Simulation summary

At the r2SCAN meta-GGA level, SrFeN2 [P21/c] shows a formation energy of -0.5 eV per atom.
According to HSE06 hybrid DFT, a neutral v<sub>Cd</sub> center (site 1 of 2) in MgCd<sub>2</sub>Te<sub>3</sub> [P2<sub>1</sub>] (24-atom host supercell) (remark: doubtful) has a net spin moment of the cell of 2 μB.
According to DFT (PBEsol), a Cs<sub>Sr</sub> center (site 2 of 2) in Sr<sub>3</sub>Bi<sub>2</sub>S<sub>4</sub>Te<sub>2</sub> [R-3m] (1 out of 9) (remark: doubtful: the moment doesn't fit the electron count, so bands are partly filled on this k-mesh) has a net spin moment of the cell of 0.565 μB and a largest spin moment on one atom of 0.224 μB.
According to HSE06 hybrid DFT, Mo<sub>3</sub>Al<sub>8</sub> [C2/m] (remark: doubtful) has a calculated band gap of 0.3 eV.